Simulation summary

| Compound | Symmetry | System | Functional | Remark | E$_{surf}$ [J/m2] |
|---|---|---|---|---|---|
| Al$_{4}$CaPt | Cmcm, #63 | (110)-oriented surface, t$_{film}$ = 8.1 Å | r²SCAN+SOC | - | 1.31 |
| AcCuF$_{6}$ | R$\bar{3}$m, #166 | (11$\bar{2}$0)-oriented surface, t$_{film}$ = 7.1 Å | DFT (r2SCAN) | - | 0.43 |
| PPdSr | P6$_{3}$/mmc, #194 | (11$\bar{2}$0)-oriented surface, t$_{film}$ = 8.2 Å | PET-MAD-S 1.6 (machine-learned potential) | - | 1.10 |
| orthorhombic CuO$_{2}$Sr | - | (100)-oriented surface, t$_{film}$ = 3.6 Å | DFT (r2SCAN) | - | 0.86 |
| B$_{2}$Ga$_{2}$InP$_{5}$ | R3m, #160 | (11$\bar{2}$0)-oriented surface, t$_{film}$ = 3.6 Å | DFT (LDA) | doubtful: it includes the strain energy of another functional's geometry | 0.53 |
| B$_{6}$CrV$_{2}$ | P6/mmm, #191 | (10$\bar{1}$0)-oriented surface, t$_{film}$ = 8.9 Å | DFT (PBEsol) | - | 3.45 |
| InNb$_{5}$ | P4/mmm, #123 | (110)-oriented surface, t$_{film}$ = 9.6 Å | PET-OMAD-S (machine-learned potential) | - | 1.82 |
| AlAsGa$_{2}$Te$_{3}$ | Cm, #8 | (010)-oriented surface, t$_{film}$ = 8.2 Å | hybrid DFT (HSE06) | - | 0.31 |
| CuMgZr$_{4}$ | P4/mmm, #123 | (110)-oriented surface, t$_{film}$ = 8.8 Å | EAM (force field) | - | 1.54 |
| β-C$_{2}$CuRb | - | (110)-oriented surface, t$_{film}$ = 6.3 Å | DFT (r2SCAN) | - | 0.17 |
| KSe$_{3}$Tl | Cmc2$_{1}$, #36 | (110)-oriented surface, t$_{film}$ = 18.0 Å | WC | doubtful: it includes the strain energy of another functional's geometry | 0.25 |
| BiGaPd$_{2}$Ti$_{2}$ | I$\bar{4}$2d, #122 | (110)-oriented surface, t$_{film}$ = 8.6 Å | PET-OMat-S (machine-learned potential) | - | 1.27 |
| AsGdOZn | P4/nmm, #129 | (100)-oriented surface, t$_{film}$ = 5.9 Å | DFT (r2SCAN) | - | 1.11 |
| Ba$_{2}$LiO$_{6}$Ru | Fm$\bar{3}$m, #225 | (110)-oriented surface, t$_{film}$ = 5.6 Å | r²SCAN+D3(BJ)-ATM | doubtful: it includes the strain energy of another functional's geometry | 0.79 |
| GePt$_{2}$Y | Pnma, #62 | (001)-oriented surface, t$_{film}$ = 8.3 Å | DFT (r2SCAN) | - | 1.38 |
| BaMg | P4/mmm, #123 | (110)-oriented surface, t$_{film}$ = 12.2 Å | DFT (LDA) | - | 0.67 |
| Co$_{6}$IrNi$_{5}$ | Immm, #71 | (001)-oriented surface, t$_{film}$ = 5.2 Å | DFT (r2SCAN) | - | 2.48 |
| PtSbSe | P3m1, #156 | (11$\bar{2}$0)-oriented surface, t$_{film}$ = 11.7 Å | PET-OMat-S (machine-learned potential) | - | 0.66 |
| Ag$_{2}$AsS$_{4}$Tl | I222, #23 | (100)-oriented surface, t$_{film}$ = 10.0 Å | rSCAN | doubtful: it includes the strain energy of another functional's geometry | 0.22 |
| GeNi$_{3}$Si$_{2}$Ti$_{3}$ | P$\bar{6}$2m, #189 | (10$\bar{1}$0)-oriented surface, t$_{film}$ = 5.3 Å | hybrid DFT (HSE06) | doubtful: it includes the strain energy of another functional's geometry | 2.89 |
| TiNb3CN3 | R3m | (11-20) surface, 7.7 Å film | hybrid DFT (HSE06) | doubtful: it includes the strain energy of another functional's geometry | 2.62 |
| In$_{2}$SSc$_{2}$ | R$\bar{3}$m, #166 | (11$\bar{2}$0)-oriented surface, t$_{film}$ = 5.2 Å | PET-MAD-S 1.6 (machine-learned potential) | - | 0.92 |
| BaInP | P4/nmm, #129 | (100)-oriented surface, t$_{film}$ = 11.3 Å | DFT (r2SCAN) | - | 0.61 |
| Mg2SSe | Pmmn | (010) surface, 16.0 Å film | DFT (PBEsol) | - | 0.44 |
| AuBi$_{2}$Ca | I4/mmm, #139 | (100)-oriented surface, t$_{film}$ = 11.7 Å | hybrid DFT (HSE06) | doubtful: it includes the strain energy of another functional's geometry | 0.47 |
| Mo$_{6}$Nb | R$\bar{3}$, #148 | (10$\bar{1}$0)-oriented surface, t$_{film}$ = 10.2 Å | r²SCAN+SOC | doubtful: it includes the strain energy of another functional's geometry | 3.11 |
| FeScZr$_{2}$ | Pnma, #62 | (110)-oriented surface, t$_{film}$ = 7.7 Å | DFT (r2SCAN) | - | 1.77 |
| PtSSn | Pca2$_{1}$, #29 | (100)-oriented surface, t$_{film}$ = 12.2 Å | hybrid DFT (HSE06) | - | 1.12 |
| AsBiRh$_{2}$ | P2$_{1}$/c, #14 | (100)-oriented surface, t$_{film}$ = 7.6 Å | r²SCAN+SOC | - | 0.57 |
| AuBiIn | P6$_{3}$mc, #186 | (11$\bar{2}$0)-oriented surface, t$_{film}$ = 4.5 Å | rMS-RPBEl | doubtful: it includes the strain energy of another functional's geometry | 0.47 |
| MoV | Fd$\bar{3}$m, #227 | (110)-oriented surface, t$_{film}$ = 8.6 Å | r²SCAN+D3(BJ)-ATM | - | 3.17 |
| Sc2NiIn2Sn4 | Cmmm | (100) surface, 4.2 Å film | hybrid DFT (HSE06) | doubtful: it includes the strain energy of another functional's geometry | 0.91 |